DFT results

α-cristobalite SiO2(101) surface with 4.9 single silanol groups per nm², Cl atom (in C6H18ClSb2Si2; bonded to Sb) of the adsorbed product of the step O-SbCl2* + Sb(SiMe3)3 → O-SbCl(Sb(SiMe3)2)* + SiMe3Cl (earlier: SbCl3 binds at O-H and loses Cl as HCl), 0.61 nm⁻² coverage
functional: r2SCAN on r2SCAN+rVV10 geometries
remark: the product may have lower forms; less sure, as electrons probably drifted into a level that the hole pulls down
Bader charge of Cl (with the core hole, counting its charge): 0.05 e
adsorbate's gain of Bader electrons with the core hole (which overstates the charge transfer): 0.13

OH/H-terminated Si(100)-(2×1) (one of each per dimer, all OH on the same side of the dimer row), Cl atom (in Cl4Si2; bonded to Si; one of 4 alike) of the adsorbed product of the step O-H* + O-Si(SiCl3)Cl2* → (O)2Si(SiCl3)Cl* + HCl (earlier: Si2Cl6 binds at O-H and loses Cl as HCl; SiCl3 = trichlorosilyl), 0.85 nm⁻² coverage
functional: r2SCAN on r2SCAN+rVV10 geometries
remark: the surface is metastable, as it has a lower form; the product may have lower forms
Bader charge of Cl (ground state): -0.73 e
Bader charge of Cl (with the core hole, counting its charge): 0.03 e
adsorbate's gain of Bader electrons with the core hole (which overstates the charge transfer): 0.11
range of the initial-state Cl 2p3/2 shifts over the like atoms (highest less lowest): 0.21 eV

adsorbate-free Rh (111) facet, Cl atom (bonded to In, and to Rh of the surface; one of 3 alike) of intact adsorbed InCl3, 1.01 nm⁻² coverage
functional: r2SCAN on r2SCAN+rVV10 geometries
remark: at best metastable, as a reacted form is lower
Bader charge of Cl (ground state): -0.52 e
Bader charge of Cl (with the core hole, counting its charge): -0.02 e
adsorbate's gain of Bader electrons with the core hole (which overstates the charge transfer): 0.71

AlN(0001), with OH on three in four of the top Al atoms and H2O on the rest, Cl atom (bonded to Al; accepting an H bond from O; one of 3 alike) of intact adsorbed AlCl3, coverage 1.00 per nm²
functional: r2SCAN on r2SCAN+rVV10 geometries
remark: the slab has an unscreened polarization field; the surface is metastable, as it has a lower form; a bond of the surface opens
Bader charge of Cl (ground state): -0.77 e
Bader charge of Cl (with the core hole, counting its charge): 0.02 e
adsorbate's gain of Bader electrons with the core hole (which overstates the charge transfer): 0.16
range of the initial-state Cl 2p3/2 shifts over the like atoms (highest less lowest): 0.21 eV

pristine C54 TiSi2(001), Cl atom (bonded to Ti of the surface; one of 3 alike) of reacted InCl3 (split into In (on Si) and 3 × Cl (on Ti)), 0.64 nm⁻² coverage
functional: r2SCAN on r2SCAN+rVV10 geometries
remark: the thin slab distorts; the surface is metastable, as it has a lower form; other products may be lower
Bader charge of Cl (ground state): -0.69 e
Bader charge of Cl (with the core hole, counting its charge): -0.05 e
adsorbate's gain of Bader electrons with the core hole (which overstates the charge transfer): 0.46
range of the initial-state Cl 2p3/2 shifts over the like atoms (highest less lowest): 0.05 eV

clean (-111)-oriented monoclinic HfO2 surface, Cl atom (bonded to Mo, and to Hf of the surface; Cl-Mo 2.60 Å, Cl-surface Hf 2.65 Å) of intact adsorbed MoOCl4, 0.76 nm⁻² coverage
functional: r2SCAN on r2SCAN+rVV10 geometries
Bader charge of Cl (ground state): -0.64 e
Bader charge of Cl (with the core hole, counting its charge): 0.03 e
adsorbate's gain of Bader electrons with the core hole (which overstates the charge transfer): 0.18